Calculated properties

r²SCAN+rVV10 predicts that Sc2C(10-13) [P-3m1, #164] has an electron work function of 3.06 eV.